Simulation summary

crystal & system & functional & remark & min. Ga-S bond length (Ga CN 6) [Å] & max. Ga-S distance (Ga CN = 6) [Å] & Ga-S distance for Ga with 4 neighbors [Å] & min. Ga-Se bond length (Ga CN 4) [Å] & max. Ga-Se distance (Ga CN = 4) [Å] \\
\hline
α-In₂Se₃-type monolayer Ga₂S₂Se (S-Ga-S-Ga-Se, bottom to top) & the polar form is the one with its fourfold metal below, uniform polarization reversal at fixed lattice, at the transition state & r²SCAN+rVV10 & not checked against measurements & 2.25 & 3.20 & 2.19 & 2.41 & 2.44 \\